Computed values

PET-MAD-S 1.6 (machine-learned potential) gives the indium aluminum nitride InAl$_3$N$_4$ [P3m1] (under uniaxial strain of +1% in the [0001] direction) a lattice thermal conductivity (κ$_{xx}$ + κ$_{yy}$ + κ$_{zz}$)/3 at room temperature of 95.58 W/(m·K), a κ$_{lat}$ ⊥ c at room temperature of 121.6 W/(m·K), a lattice thermal conductivity κ$_L$ along c at room temperature of 43.53 W/(m·K) and an isotropic average of the lattice thermal conductivity tensor at room temperature in the absence of isotopic disorder of 96.14 W/(m·K).

PET-OMat-S (machine-learned potential) predicts that GaAl3PAs3 [Amm2] (+3% biaxial strain in the (001) plane) has a lattice thermal conductivity (κ$_{xx}$ + κ$_{yy}$ + κ$_{zz}$)/3 at room temperature of 32.52 W/(m·K) and an isotropic average of the lattice thermal conductivity tensor at room temperature in the absence of isotopic disorder of 32.93 W/(m·K).